Simulation summary

[r²SCAN+SOC] monoclinic Ag4Y4Se3STe4 (space group Pm) (remark: doubtful): conduction-band effective mass = 0.63 m_0
[WC] ScAgSe2 (space group R-3m): conduction-band effective mass = 1.06 m_0
[TPSS] AgGaSe2O8 (space group C2/m): conduction-band effective mass = 0.42 m_0
[DFT (PBEsol)] monoclinic beryllium diphosphide (space group P2_1/c), ε_biax = +1% in the (010) plane, all other strains zero (remark: doubtful): conduction-band effective mass = 0.47 m_0
[DFT-LDA] tetragonal ScCuBe2Te4 (space group I-42m), with the lattice vectors of Be2CuGaTe4: conduction-band effective mass = 0.41 m_0
[HSE06+D3] monoclinic C8H6S2 (space group P2_1/c), [001] axis strained uniaxially by +0.75%: conduction-band effective mass = 2.61 m_0
[r2SCAN meta-GGA] AlInTa2O8 (space group Cm) (remark: doubtful): conduction-band effective mass = 1.90 m_0
[r2SCAN meta-GGA] Ca4AsSe2Cl (space group I4/mmm) (remark: doubtful): conduction-band effective mass = 0.42 m_0
[HSE06+D3(BJ)] triclinic C4H8N3O4As (space group P1), under 0.5 GPa (remark: doubtful): conduction-band effective mass = 4.19 m_0
[TASK] Li3CrO3H3 (space group R3) (remark: doubtful): conduction-band effective mass = 4.51 m_0
[TASK] trigonal MgSr2Te3 (space group P-3m1): conduction-band effective mass = 0.37 m_0
[rev-vdW-DF2] monoclinic Cd4GeSiO8 (space group P2/m), (010) in-plane biaxial strain of +0.8%: conduction-band effective mass = 0.14 m_0
[vdW-DF3-opt2] rhombohedral NbLi3SeTe3 (space group R3m): conduction-band effective mass = 1.31 m_0
[HSE06 hybrid DFT] SrTa2O6 (space group C2/m), +0.5% biaxial strain in the (100) plane: conduction-band effective mass = 1.10 m_0
[DFT-LDA] tetragonal Zn2GeSiN4 (space group I-42m): conduction-band effective mass = 0.26 m_0
[DFT (PBEsol)] wurtzite-kesterite CZSiS, (001) in-plane biaxial strain of -4.5%: conduction-band effective mass = 0.37 m_0
[r2SCAN meta-GGA] rhombohedral Sn4S6SeTe (space group R3m): conduction-band effective mass = 0.39 m_0
[HISS+SOC] monoclinic NbLu2LiO6 (space group P2_1/c), (010) in-plane biaxial strain of -0.8%: conduction-band effective mass = 1.25 m_0
[r2SCAN meta-GGA] PbSnS2 (space group Amm2): conduction-band effective mass = 0.22 m_0
[DFT-LDA] monoclinic Na2GeN2 (space group C2/m): conduction-band effective mass = 0.27 m_0
[HSE06 hybrid DFT] monoclinic Al2Ga4AsSb5 (space group C2), (001) in-plane biaxial strain of +0.5%: conduction-band effective mass = 0.06 m_0
[HSE06 hybrid DFT] C7H10Se5 (space group P1): conduction-band effective mass = 3.61 m_0
[SCAN] monoclinic Al3Ga3Sb2PAs3 (space group Cm), [100] axis strained uniaxially by +1.5%: conduction-band effective mass = 0.22 m_0
[GLLB-SC] baddeleyite titanium(IV) oxide, [010] axis strained uniaxially by +3%: conduction-band effective mass = 1.87 m_0; vs experimental value: unstrained TiO2 (anatase, I41/amd): electron mass = 1 m_e (smallest effective mass, slightly oxygen-deficient)
[SG4] rhombohedral Al7P4Sb3 (space group R3), (11-20) in-plane biaxial strain of -3%: conduction-band effective mass = 0.30 m_0
[HSE06+D3] As2SO2 (space group C2), +3% biaxial strain in the (001) plane: conduction-band effective mass = 0.88 m_0
[DFT (PBEsol)] trigonal Ca2TeF2 (space group P-3m1), (11-20) in-plane biaxial strain of -1.5%: conduction-band effective mass = 0.54 m_0
[DFT (PBEsol)] M'-lutetium orthotantalate, ε_biax = +1.5% in the (010) plane, all other strains zero: conduction-band effective mass = 1.97 m_0
[r2SCAN meta-GGA] orthorhombic Pb3Mg2S3Se2 (space group Imm2), under 4 GPa: conduction-band effective mass = 0.29 m_0
[DFT-LDA] rhombohedral SrSiF (space group R-3m): conduction-band effective mass = 0.28 m_0
[DFT-LDA] Na2Sn2O5 (space group C2/m): conduction-band effective mass = 0.28 m_0
[r²SCAN+D3(BJ)] MgSc2Te4 (space group R-3m): conduction-band effective mass = 0.59 m_0